Computed values

Calculations on MnB2GeO6 in R-3, No. 148 (spins alternating (0001) planes) with HSE06 yield a mean atomic volume of 9 Å^3/atom. With r2SCAN, we obtain for Ti2TaCu6 in P6/mmm (at 6 GPa) a DOS within ~0.2 eV of EF of 0.447 states/eV per atom. With PBEsol+DMFT, we obtain for AlW5Ti6 in Immm, No. 71 (-3% uniaxial strain along [100]) a largest local d moment surviving at long times in the paramagnet of 0.133 μB, a maximum equal-time d-shell moment of 1.604 μB and a quasiparticle mass enhancement factor m*/mb of 1.072. Calculations on Nb3Si2 in P4/mbm, No. 127 (at 5 GPa) with MACE-MPA-0 (machine-learned potential) yield a mean atomic volume of 15 Å^3/atom. Calculations on In4Y in P21/m, No. 11 with PET-OMat-S (machine-learned potential) yield a Voigt–Reuss–Hill shear modulus of 17.42 GPa, a Young's modulus (Voigt–Reuss–Hill average) of 46.45 GPa, an isotropic Poisson ratio (VRH) of 0.333, a longitudinal wave speed cL in a polycrystal of 3.135 km s⁻¹, an aggregate shear-wave velocity VS of 1.568 km s⁻¹ and a Debye temperature from elastic constants of 177.4 K. Calculations on CdYCsCl6 in P312, No. 149 (on the lattice of CsScCdCl6) with r2SCAN yield an effective mass of electrons of 0.79 mₑ. Calculations on MnPtCo3Ni3 in Amm2 (on the lattice of MnFeCo3Ni3) with PBEsol yield a magnetic moment of 1.1 μB/atom. Calculations on cinnabar-type CdTe (+2.4% shear strain between [11-20] and [0001]) with HSE12s yield a calculated minimum direct band gap of 1.134 eV and a median energy of optical excitations of 4.319 eV. Experimentally, unstrained CdTe (zincblende, F-43m) has a band gap of 1.43 eV (298 K). Calculations on Hg2PbSe2Te in Immm, No. 71 with LDA yield a DOS within ~0.2 eV of EF of 0.299 states/eV per atom. Calculations on CoHgC4N4Se4 in I-4, No. 82 (-0.8% biaxial strain in the (001) plane) with PBEsol+DMFT yield a largest local d moment surviving at long times in the paramagnet of 2.783 μB and a maximum equal-time d-shell moment of 2.836 μB. With r2SCAN, we obtain for FeRuBa2O6 in Fm-3m, No. 225 (+1.5% uniaxial strain along [111], other dimensions held) a magnetic moment of 0.8 μB/atom. With HSE06, we obtain for Ga2Zn3CdAg2S8 in P1, No. 1 a calculated minimum direct band gap of 2.667 eV.